Calculated properties

Mo3Ru (P4/mmm), in the Ta3Ru lattice by DFT (LDA) => density of states within about 0.2 eV of the Fermi level 1.255 states/eV per atom, mean Fermi velocity 3.192 10⁵ m/s
Ba3Si5 (P-62m), in the Sr3Si5 lattice by DFT (r2SCAN) => density of states within about 0.2 eV of the Fermi level 0.328 states/eV per atom
TiFeCoSi (F-43m), (001) in-plane biaxial strain of +1.5% by hybrid DFT (HSE06) => density of states within about 0.2 eV of the Fermi level 0.170 states/eV per atom, spin polarisation near the Fermi level 99.99 %, largest spin moment on one atom 0.957 μB
Zr2Zn3Si (Pmm2) by DFT (r2SCAN) => density of states within about 0.2 eV of the Fermi level 0.411 states/eV per atom
BaMgIn2Ge (Imm2) by hybrid DFT (HSE06) => density of states within about 0.2 eV of the Fermi level 0.245 states/eV per atom
NbCoPtSi2 (I-4m2) by DFT (LDA) => density of states within about 0.2 eV of the Fermi level 0.792 states/eV per atom
HfVTi2N4 (I4/mmm) by DFT (r2SCAN) (remark: not the ground state; doubtful) => density of states within about 0.2 eV of the Fermi level 0.583 states/eV per atom
GaGe (P4/nmm), in the SnGe lattice by BLYP (remark: doubtful) => density of states within about 0.2 eV of the Fermi level 0.396 states/eV per atom, mean Fermi velocity 8.768 10⁵ m/s